Simulation summary

Within detailed balance with unit sticking on r2SCAN+rVV10//rev-vdW-DF2, CH$_2$NH adspecies on the Si termination of tetragonal MoSi$_2$(112) (remark: the same calculation in rev-vdW-DF2 missed its lab check on binding energies) is found to have a log10 of the desorption rate constant in s⁻¹ at 200 °C of -2.7, a log10 of the desorption rate constant in s⁻¹ at 300 °C of 0.8 and a log10 of the desorption rate constant in s⁻¹ at 400 °C of 3.2.

Within ωB97M-V//ωB97X-D3(BJ), the gas-phase dissociation BMe2(OMe)⁺ → BMe(OMe) + CH3⁺ (remark: not checked against measurements) is found to have an energy of dissociation at 0 K of 4.60 eV.

The etch step (*Si)3Si• + CH2F2(g) → (*Si)3SiF + CH2F(g) (the dangling bond taking F from CH2F2) on Si(111) whose top-layer Si atoms each carry one F (1.15 nm^2 surface supercell) was studied in r2SCAN+rVV10 (remark: its electronic state is in doubt), where its ZPE(TS) − ZPE(adsorbed state) equals -0.05 eV and its ΔZPE‡ (separated reactants → TS) equals -0.02 eV.

the reaction CN* → C* + N* on Si-terminated tetragonal WSi2(112) was studied in harmonic transition-state theory on optB88-vdW//rev-vdW-DF2 (remark: the same calculation in rev-vdW-DF2 missed its lab check on barriers; a much lower path may exist), where its log10(k$_f$/s⁻¹) at 200 °C equals -10.8, its log10(k$_f$/s⁻¹) at 300 °C equals -6.9 and its log10(k$_f$/s⁻¹) at 400 °C equals -4.2.